Calculated properties

Compound, Symmetry, Functional, Result
Cs3Ce3MnS8, R-3m, r²SCAN+rVV10, theoretical band gap 0.00 eV
YMgRh4Ga2, P4/mmm, DFT (r2SCAN), Y 4d partial density of states at the Fermi level per eV per Y atom 0.17; Rh 4d partial density of states at the Fermi level per eV per Rh atom 0.30; Ga 4s partial density of states at the Fermi level per eV per Ga atom 0.042; Ga 4p partial density of states at the Fermi level per eV per Ga atom 0.20
NiTe2, Pa-3, DFT (r2SCAN), DOS at the Fermi level 0.16 per eV per atom
ScFe6Ga6, Immm, DFT (r2SCAN), distance between nearest iron atoms 2.48 Å; minimum Fe–Ga interatomic distance 2.53 Å; minimum Sc–Ga interatomic distance 2.77 Å